DFT results

Within DFT-r2SCAN, amorphous Ni55W45 with one W atom replaced by Li (sample mean, one value per site) (remark: a learned potential made the glass) is found to have a Bader charge of Li of 0.83 e, a volume of the Bader basin of Li of 2.9 Å³, a magnetic moment of the lithium atom, m(Li) of 0 μB and a distance from Li to its nearest neighbor of 2.39 Å.